At the optB88-vdW//rev-vdW-DF2 level, the reaction CH3OH* → CH2OH* + H* on Ru(0001) precovered with 1.9 (Cp) per nm² (1.59 nm² cell) (remark: the same calculation in rev-vdW-DF2 missed its lab check on clean surfaces' barriers) shows an activation barrier relative to the adsorbed reactant of 0.80 eV and an Ea of the reverse step, with the products adsorbed apart as the reference of 0.88 eV.